* the gas-phase reaction Co(CO)4 → Co(CO)3 + CO: a collision-limit estimate on PBE0-D3(BJ) with Lindemann falloff (remark: not checked against measurements) upper bound on the rate constant as log10(k/s⁻¹), 300 °C, 100 Pa N₂ 4.2
* silicon adatom on SiCl-precovered molybdenum (110) (7.1 × 10¹⁴ SiCl per cm²), lateral cell area: 1.12 nm²: RPBE//rev-vdW-DF2 (remark: the same calculation in rev-vdW-DF2 missed its lab check on clean surfaces) reaction energy of formation from gaseous SiH₄ and gaseous H₂ 0.60 eV, ΔΔE_ads vs. clean surface (positive = weaker binding) 1.49 eV
* gas-phase DEA channel (AlBr₃)2 + e⁻ → AlBr₃⁻ + AlBr₃: r2SCAN-D4//ωB97X-D3(BJ) (remark: not checked against measurements) thermodynamic threshold (T = 0 K) -0.45 eV
* step NH₂* + O* → NH* + OH* on the Si-terminated (111) facet of the C54 phase of TiSi₂: optB88-vdW//rev-vdW-DF2 (remark: not checked against measurements) ΔrE for separately adsorbed species 0.57 eV
* amorphous InGaZnO4 with 6.9 OH per nm², reaction O-H* + SnMe4 → O-SnMe3* + CH4 (first ligand exchange), 1.16 nm² cell: r2SCAN+rVV10 (remark: one patch of a glass that a learned potential made) TS bond length of the new H-C bond 1.27 Å, TS bond length of the new Sn-O bond 2.85 Å, saddle-point distance R(O···H) of the bond broken in the reaction 1.41 Å, saddle-point distance R(Sn···C) of the bond broken in the reaction 2.39 Å, lower bound on the magnitude of the unstable-mode frequency at the transition state 742 cm-1
* organosilicate glass (SiCOH) with CH3/Si = 1/3 (Si₃₀C₁₀O₅₅H₃₀ model), one NO molecule, bottleneck of one cell, d(center–nearest atom) = 1.66 Å in the unperturbed host, guest–host d_min = 2.18 Å for N···H: r2SCAN on r2SCAN+rVV10 geometries (remark: not checked against measurements; the glass is a bond-switching model; the search can miss sites where the gas takes an electron or reacts; the barrier is only a lower bound for its path; the top is approximate, as no saddle converged) gas permeation barrier, taken as the maximum insertion energy along the easiest path through the glass with respect to the free gas 0.48 eV, ETS − E_min for diffusion (TS: highest point of the easiest path through the glass, min: lowest-energy site) 0.59 eV
* Cu adatom on bare TiC(100): rev-vdW-DF2 (remark: the same calculation in r2SCAN+rVV10 missed its lab check on metal adatoms) adsorption energy relative to the free atom (negative = bound) -2.365 eV
* gaseous Co(SiCl3)(CO)2, name: dicarbonyl(trichlorosilyl)cobalt: ωB97X-D3(BJ) (remark: a ground state's spin is unsure) Co–Si interatomic distance 2.287 Å, center-to-ligand d_min(Co–C) 1.893 Å, longest Co–C distance from the central atom to a ligand 1.899 Å, bond angle ∠(C–Co–C) 105 deg, minimum bond angle θ(C–Co–Si) 99 deg, largest carbon–cobalt–silicon bond angle 152 deg
* gaseous SeO2F2, name: difluorodioxoselenium: PBE0-D3(BJ)//ωB97X-D3(BJ) (remark: this method's mean absolute error is over its lab check's limit) adiabatic electron affinity (AEA) 2.93 eV
* hexagonal gallium mononitride (P6₃mc, #186), Be_Ga at the ESF on the (0001) plane, charge state -1: r²SCAN (remark: not checked against measurements) dopant segregation energy at the site closest to the fault plane, taken from the side of the polar fault with the lower dopant energy, negative values meaning segregation is favored 0.185 eV, dopant segregation energy at the most favorable site near the fault, taken from the side of the polar fault with the lower dopant energy, negative values meaning segregation is favored 0.012 eV
* a-In–Ga–Zn–O with cation ratio In:Ga:Zn = 1:2:1, 18 In atoms, non-defective cell, melt-quench realization 3: r²SCAN (remark: not checked against measurements; a learned potential made the glass) standard deviation of per-atom In 1s binding-energy shifts in the initial-state approximation 0.22 eV, most negative In 1s core-level binding-energy shift from the average (initial-state approximation) -0.46 eV, highest In 1s binding energy shift from the atoms' average in the initial-state approximation 0.35 eV
* charge-compensated Y-doped tetragonal HfO₂ (P42/nmc) with Y on 6.25% of cation sites and vacancies on 1.56% of O sites, in-plane cell vectors of the polar phase's (001) plane scaled by 0% biaxial strain, own orientation of lowest energy, one special quasi-random Hf₃₀Y₂O₆₃ cell: r²SCAN (remark: not checked against measurements; the tetragonal cell is distorted, and is tetragonal only on average) smallest pseudocubic lattice constant 5.046 Å, second-longest pseudocubic lattice parameter 5.102 Å, longest pseudocubic lattice constant 5.261 Å
* surface reaction MoI₂(ads) + H(ads) → MoI(ads) + HI(ads) on Si-terminated hexagonal MoSi₂(101̄1): r2SCAN+rVV10//rev-vdW-DF2 (remark: the same calculation in rev-vdW-DF2 missed its lab check; the saddle is only one stage's, and another may be higher; DFT didn't follow the whole path) Ea relative to separately adsorbed reactants 1.72 eV
* fluorinated β-Ga2O3(010), with 2.9 terminal F and 8.7 bridging F per nm², surface O atom (bonded to 4 Ga; 2.9 Å below the surface's top heavy atom; one of 4 alike): r2SCAN+rVV10 (remark: the surface is metastable, as it has a lower form) smallest bonded O–Ga distance 1.83 Å, longest O–Ga bond length 2.15 Å
* gas-phase dissociation SiCl3(OiPr) → SiCl3 + OiPr: B2GP-PLYP-D3(BJ)//ωB97X-D3(BJ) (remark: not checked against measurements) dissociation energy at 0 K 5.13 eV
* boron-doped diamond (Fd-3m, 1.56% of C sites substituted, 2.8×10²¹ cm⁻³), periodically repeated neutral dopants, lattice constants fixed at the undoped r2SCAN values, no SOC: HSE06 on r2SCAN geometries (remark: this method missed its lab check) calculated dopant-induced band-gap change ΔEg between host-derived band edges -0.209 eV
* otherwise clean Si₀.₅Ge₀.₅(001)-(2×1) coherently strained to Si (−2.0% strain), reaction Cl* + H* → HCl(g) (recombinative desorption) at neighbouring atoms of two dimers in one row (Ge-Cl and Ge-H), lateral cell area of 2.36 nm²: r2SCAN+rVV10 (remark: this method missed its lab check on barriers; one random arrangement of the alloy; the saddle may be that of another motion) forward reaction barrier, Ea,fwd 1.39 eV, backward barrier from the adsorbed products 0.10 eV, overall barrier height, largest energy difference between any state and a later, higher one, counting desorption 1.73 eV
* amorphous WO₃ with 4.1 OH/nm² (model of the native oxide on W), reaction O-H* + Ru(EtCp)2 → O-Ru(EtCp)* + EtCpH (Ru(EtCp)2 = bis(ethylcyclopentadienyl)ruthenium) at a full inhibitor layer of butylphosphonic acid (bound by BuPO3H2 + OH* → PC4H10O3* + H2O; 1.4 per nm²), slab cell with a surface area of 1.46 nm²: HSE06-D3(BJ)//r2SCAN+rVV10 (remark: not checked against measurements; from a constrained structure, not a true saddle; its electronic state is in doubt; one patch of a glass that a learned potential made) activation energy Ea referenced to the adsorbed state 1.35 eV
* gas-phase dissociative electron attachment e⁻ + HfI(NMe2) → HfI⁻ + NMe2: r2SCAN-D4//ωB97X-D3(BJ) (remark: not checked against measurements) thermodynamic threshold (T = 0 K) 3.14 eV
* clean (111) surface of copper, surface Cu atom (bonded to 9 Cu, and to Ge of the adsorbate; level with the adsorbate-free surface's top heavy atom; one of 3 alike) beside reacted GeCl2 (split into Ge (on Cu) and 2 × Cl (on Cu)), coverage 1.14 × 10¹⁴ cm⁻²: r2SCAN ΔSCF on r2SCAN+rVV10 geometries (remark: its lab check passed, but had no case like this; other products may be lower) EB(Cu 2p3/2) (EF = 0, calibrated to one experimental line) 932.94 eV, Cu 2p3/2 binding energy shift relative to the substrate peak 0.14 eV, Cu 2p3/2 BE shift from the substrate line (initial-state part only) 0.24 eV, core-hole screening contribution to the Cu 2p3/2 BE shift relative to the substrate signal -0.10 eV
* fluorinated m-HfO₂(1̄11) with 18.3 F/nm², reaction Hf(dmae)* + 3 F* → Hf vacancy + HfF3(dmae)(g) (dmae = 2-dimethylaminoethoxide) at a top Hf atom (originally bonded to already come out onto the surface, 6.3 Å from its site, and has 6 F), restructured surface, 1.31 nm² supercell: ωB97M-V//r2SCAN+rVV10 (remark: not checked against measurements; the surface has many rebuilt forms, and lower ones may exist; the surface is metastable, as it has a lower form) energy required for desorption of the etch product 3.44 eV
* wurtzite polymorph of GaN with As substituting for 2.08 of every 100 anions, fully relaxed Ga₄₈N₄₇As supercell: r²SCAN (remark: the same calculation in r2SCAN+rVV10 missed its lab check) ε∞,⊥ 5.53, high-frequency dielectric constant parallel to the c axis 5.71
* Mo(NH)(CO)* → Mo(NH)* + CO* on the Mo/N-terminated β-Mo₂N(001) surface: optB88-vdW//rev-vdW-DF2 (remark: this method puts whole depositions too far uphill; the program warned about an electronic state) ΔrE for separately adsorbed species 0.50 eV
* the aqueous conversion of [NbO(OH)(H2O)4]²⁺ (distorted octahedral, singlet) to [NbO(OH)(H2O)5]²⁺ (pentagonal bipyramidal, singlet), balanced by liquid water: ωB97M-V/SMD//B3LYP-D4 with no outer waters (remark: not checked against measurements) ΔG° at 25 °C 13.8 kJ/mol
* cubic IrAl (Pm3̄m, #221), free-standing (110) slab, 0.64 nm thick,, 3 atomic planes, ordered array of 7.9 F adatoms per nm² on the upper surface: PBEsol + non-self-consistent spin-orbit coupling on rescaled r2SCAN geometries N(EF) per atom of the conductor 0.475 states/(eV atom)
* cubic elemental rhodium (Fm3̄m, #225), substitutional tungsten: PBEsol on r2SCAN geometries (remark: not checked against measurements) solution energy of W relative to bulk W -1.10 eV
* a-In–Ga–Zn–O with cation ratio In:Ga:Zn = 3:2:1, interstitial H (charge 0; as H on metal; nearest metals Zn at 1.7 Å, Ga at 2.5 Å, In at 2.8 Å, Ga at 2.9 Å and In at 2.9 Å): r²SCAN (remark: not checked against measurements; a learned potential made the glass; this form is never the stable one in HSE06) standard deviation σ of the entire In, Ga and H hyperfine pattern in ESR 17.6 mT, standard deviation of the full EPR spectrum due to In, Ga and H hyperfine splittings excluding the largest-contributing nucleus 9.6 mT, spin participation ratio (as a fraction of a cell of about 170 atoms) 0.031
* gas-phase ligand exchange Al(CH3CH(CH3)O)(CH3)2 + SiH3N(CH3)2 → Al(N(CH3)2)(CH3)2 + SiH3OCH(CH3)2: collision-limit rate theory on CCSD(T)//ωB97X-D3(BJ) (remark: not checked against measurements; no saddle was found, and the real rate may be far lower) upper-bound log₁₀[k∞(100 °C)/(cm³ molec⁻¹ s⁻¹)] -10.9, upper-bound log₁₀[k∞(200 °C)/(cm³ molec⁻¹ s⁻¹)] -10.7, upper-bound log₁₀[k∞(300 °C)/(cm³ molec⁻¹ s⁻¹)] -10.6, upper-bound log₁₀[k∞(400 °C)/(cm³ molec⁻¹ s⁻¹)] -10.4
* O vacancy with Mg in place of Hf beside it near the interface of amorphous HfO2 on amorphous InGaZnO4, 0.0 Å deep in a-HfO₂, measured from interface 1: HSE06 (remark: one site in one model; one charge is only metastable; includes a wider rearrangement of the stack; this method missed its lab check) Et − Ev (0/-1), a-InGaZnO₄ 5.08 eV, Et − Ev (0/-2), a-InGaZnO₄ 4.08 eV, Et − Ev (-1/-2), a-InGaZnO₄ 3.08 eV
* Ba5Al5Sn (P-6m2), r2SCAN structure: r2SCAN + spin-orbit coupling ⟨vF⟩ 5.02 ×10⁵ m/s
* polar Pca2₁ phase of ZrO₂ with 12.5 cat.% Te, stress-free, Zr₂₈Te₄O₆₄ SQS supercell, one configuration: r2SCAN+rVV10 (remark: not checked against measurements) bulk modulus K (VRH) 195 GPa, shear modulus G (VRH) 99 GPa
* gaseous NHF2, name: difluoroamine: r2SCAN-D4//ωB97X-D3(BJ) (remark: not checked against measurements) adiabatic ionization energy 10.90 eV, AEA (anion consists of loosely bound fragments) 1.93 eV, VDE (fragmented anion, loosely held together) 3.69 eV